Task: estimate the HSE06 result for an O vacancy in amorphous In-Sc oxide (In:Sc = 5:1) (remark: a learned potential made the glass; not checked against measurements).
Answer: inter-site standard deviation of the lowest single-step vacancy migration energy, charge +2 0.41 eV

Task: estimate the HSE06 (relaxed in HSE06) result for H interstitial in amorphous In-Al-Zn-O (In:Al:Zn = 3:1:2) (remark: a learned potential made the glass; not checked against measurements; in r2SCAN it would probably ionise first at some sites).
Answer: σ of the lowest single-hop Em over sites (H transfer from metal to metal, charge -1) 0.39 eV

Task: estimate the HSE06 result for oxygen vacancy in amorphous In–Ge–O (In:Ge = 5:1) (remark: a learned potential made the glass; not checked against measurements).
Answer: inter-site standard deviation of the lowest single-step vacancy migration energy, charge +2 0.32 eV

Task: estimate the r2SCAN result for a single H trapped at an O vacancy in amorphous In–W–O with an In:W cation ratio of 14:1 (remark: a learned potential made the glass; not checked against measurements; only 4 of 12 sites gave a value; in r2SCAN it would probably ionise first at some sites).
Answer: standard deviation over sites of the lowest single-hop barrier (charge +1, the O about the H rearrange) 0.15 eV

Task: estimate the HISS result for a-In-Ga-O (In:Ga = 1:5) containing an O_i defect (remark: a learned potential made the glass; not checked against measurements; it may sooner change its charge at most sites; a lower hop is often missed).
Answer: standard deviation over sites of the lowest single-hop barrier (charge 0, the O-O bond passes to another pair of O) 0.25 eV

Task: estimate the DD-PBE0 result for F_O in low-density a-InGaZnO4 (4.75 g/cm³) (remark: a learned potential made the glass; not checked against measurements; a lower hop is often missed; one hop doesn't show how mobile it is).
Answer: site-to-site standard deviation of the lowest single-hop migration barrier of F in charge state +1 0.48 eV

Task: estimate the HSE06 (relaxed in HSE06) result for a-In-Zn-O (In:Zn = 2:1) containing an F_i defect (remark: a learned potential made the glass; not checked against measurements; a lower hop is often missed; one hop doesn't show how mobile it is).
Answer: site-to-site standard deviation of the lowest single-hop migration barrier of F in charge state -1 0.43 eV